Calculated properties

## reaction Mo((CH3)3CN)2Cl2* + H* → Mo((CH3)3CN)2Cl* + HCl* on Mo(110)
RPBE//rev-vdW-DF2 results
remark: probably too high; only an estimate, as no saddle converged
activation energy relative to the separately adsorbed reactants: 2.49 eV

## the reaction MoCl4* + Si* → MoCl3* + SiCl* on Si-terminated tetragonal MoSi2(112)
RPBE//rev-vdW-DF2 results
remark: the surface itself rearranges
activation energy relative to the separately adsorbed reactants: 0.83 eV

## reaction Ru(EtCp)2* + O* → Ru(EtCp)* + cyclo[C(CH2CH3)(O)CHCHCHCH]* on Ru(0001)
r²SCAN+rVV10//rev-vdW-DF2 results
remark: the same calculation in rev-vdW-DF2 missed its lab check; the path may rise further; only an estimate, as no saddle converged
activation energy relative to the separately adsorbed reactants: 1.21 eV

## reaction Co(iPr-amd)2* + H* → Co(iPr-amd)* + HiPr-amd* on Co(0001), HiPr-amd: N,N'-diisopropylacetamidine, iPr-amd: N,N'-diisopropylacetamidinate
RPBE//rev-vdW-DF2 results
remark: the saddle is only one stage's, and another may be higher; the barrier may be far too high, as the path may not begin at the reactant's lowest pose; DFT didn't follow the whole path
activation energy relative to the separately adsorbed reactants: 3.27 eV

## conversion of surface-bound N(CH3)2 and N2H4 into surface-bound HN(CH3)2 and NH2NH on W(110)
rev-vdW-DF2 results
remark: this method missed its lab check
activation energy relative to the separately adsorbed reactants: 0.53 eV

## the reaction H2* + Cl* → HCl* + H* on Al-terminated Al3Ta(110)
rev-vdW-DF2 results
remark: this method missed its lab check; the top lies below the separated reactants or products
activation energy relative to the separately adsorbed reactants: 1.44 eV

## step in which adsorbed Sc(CH3)I2 and adsorbed H react to give adsorbed ScI2 and adsorbed CH4 on Al/Sc-terminated Al3Sc(111)
RPBE//rev-vdW-DF2 results
remark: the saddle is only one stage's, and another may be higher; DFT didn't follow the whole path
activation energy relative to the separately adsorbed reactants: 0.77 eV

## reaction Ir(acac)(CO)2* + H* → Ir(CO)2* + Hacac* on Si-terminated IrSi(011) (axes b < a < c), Hacac: acetylacetone (enol), acac: acetylacetonate
optB88-vdW//rev-vdW-DF2 results
remark: the same calculation in rev-vdW-DF2 missed its lab check; only an estimate, as no saddle converged
activation energy relative to the separately adsorbed reactants: 1.29 eV

## step in which adsorbed TiCl4 and adsorbed H react to give adsorbed TiCl3 and adsorbed HCl on N/Ti-terminated TiN(100)
rev-vdW-DF2 results
remark: this method missed its lab check; the saddle is only one stage's, and another may be higher; freeing the products takes more than this barrier; DFT didn't follow the whole path; a reactant or product has no intact minimum
activation energy relative to the separately adsorbed reactants: 2.03 eV

## reaction Al(N(CH3)2)3* + TiCpCl3* → Al(N(CH3)2)3Cl* + TiCpCl2* on Al-terminated Al3Ti(110)
rev-vdW-DF2 results
remark: this method missed its lab check
activation energy relative to the separately adsorbed reactants: 0.92 eV

## MoO2(NH)Br2_ads + H_ads → MoO2(NH)Br_ads + HBr_ads on Mo2N(001) (β phase, Mo/N-terminated)
r²SCAN+rVV10//rev-vdW-DF2 results
remark: the same calculation in rev-vdW-DF2 missed its lab check; close to its periodic image, so may depend on the cell's size; only an estimate, as no saddle converged
activation energy relative to the separately adsorbed reactants: 1.66 eV

## the reaction cyclo[CCCH2CH2CHCHCH2CH]* + O* → cyclo[CCCH2CHCHCHCH2CH]* + OH* on Rh(211)
optB88-vdW//rev-vdW-DF2 results
remark: the same calculation in rev-vdW-DF2 missed its lab check
activation energy relative to the separately adsorbed reactants: 1.52 eV

## the reaction AlH(CH3)2Cl* + RuCl3* → Al(CH3)2Cl* + RuHCl3* on Al-terminated RuAl(100)
RPBE//rev-vdW-DF2 results
remark: a bond is so stretched that an adsorbate may be little more than its pieces; the barrier may be far too high, as the path may not begin at the reactant's lowest pose
activation energy relative to the separately adsorbed reactants: 1.05 eV

## reaction 2 NH2* → NH3* + NH* on Hf/N-terminated HfN(100)
RPBE//rev-vdW-DF2 results
remark: the program warned about an electronic state; the top lies below the separated reactants or products
activation energy relative to the separately adsorbed reactants: 0.53 eV

## reaction Ir(acac)(CO)2* + H* → Ir(CO)2* + Hacac* on Ir(211), Hacac: acetylacetone (enol), acac: acetylacetonate
optB88-vdW//rev-vdW-DF2 results
remark: the same calculation in rev-vdW-DF2 missed its lab check
activation energy relative to the separately adsorbed reactants: 1.91 eV

## step in which adsorbed CoCl2 and adsorbed H react to give adsorbed CoCl and adsorbed HCl on Co/Si-terminated CoSi(100)
rev-vdW-DF2 results
remark: this method missed its lab check
activation energy relative to the separately adsorbed reactants: 1.62 eV